Calculated properties

We ran r2SCAN meta-GGA on the Hf-Ti compound HfTi2 [#12] (uniaxial strain ε = +1.2% along [001]) and found that its volume per atom is 19.1 A^3/atom.
When the cobalt nickel silicide CoNi4Si10 [#71] (+2.4% (001) biaxial strain, out-of-plane dimension fixed) is calculated with DFT (PBEsol), the mean distance to the closest neighbouring atom is 2.337 Å, the shortest bond length from Si to its first coordination sphere is 2.319 Å and the longest Si bond length in the first coordination shell is 2.376 Å.
We ran PET-OMat-S (machine-learned potential) on ordered ZnS0.5Te0.5 [#156] (-2.25% (11-20) biaxial strain, out-of-plane dimension fixed) (remark: without LO-TO splitting) and found that its highest optical phonon frequency at Γ is 299 cm⁻¹.
When ordered InTe0.25Se0.25S0.5 [#156] (+1% isotropic strain within the (0001) plane) is calculated with PBE+D3(BJ) (remark: doubtful: the gap is so narrow that the bands may be crossed or inverted), the calculated lowest direct band-gap energy E_dir is 0.116 eV.
We ran DFT (PBE) on K3PS2Se2 [#42] and found that its ρ is 2.504 g/cm^3, its mean distance to the closest neighbouring atom is 2.525 Å, its cell length a is 10.20 Å, its b-axis lattice constant is 11.94 Å, its c-axis lattice parameter is 8.068 Å and its average distance from the K site to its first coordination shell is 3.588 Å.
We ran DFT-LDA on CuAu-ordered Al0.5Ga0.5N [#115] (+2% isotropic strain within the (001) plane) and found that its E(ε) − E(0) is 6.741 meV per atom and its average in-plane normal stress (+ tensile, − compressive) is 4.976 GPa.
When Pt2Pd2GeSi3 [Pm] (-4.5% biaxial strain in the (001) plane) is calculated with DFT-LDA, the longest Ge bond length in the first coordination shell is 2.698 Å and the out-of-plane strain normal to (001) is 5.630 %.
We ran GFN1-xTB (tight binding) on ordered In0.75Ga0.25N [#156] (uniaxially strained by +1.6% along [0001], zero transverse strain) and found that its E(ε) − E(0) is 1.918 meV per atom and its σ (uniaxial, tension positive) is 2.356 GPa.
We ran r2SCAN meta-GGA on Cu (copper) [#139] and found that its average DOS within approximately ±0.2 eV of the Fermi level is 0.292 states/eV per atom and its energy per atom referenced to the P63/mmc structure is 35.75 meV per atom.
When ZnGa2S4 [R3m] is calculated with vdW-DF2 (remark: doubtful: it includes the strain energy of another functional's geometry), the energy per atom referenced to the I-4 structure is 168.2 meV per atom.
When YInAlGaO6 [#146] is calculated with DFT (PBEsol), the hole effective mass (harmonic mean over directions) is 2.150 m₀.
We ran GW (G0W0@PBE) on B1 lead(II) selenide (uniaxially strained by -3% along [111], zero transverse strain) and found that its calculated lowest direct band-gap energy E_dir is 0.454 eV. In experiments on unstrained PbSe (rocksalt, Fm-3m), the smallest direct gap is 0.29 eV (300 K).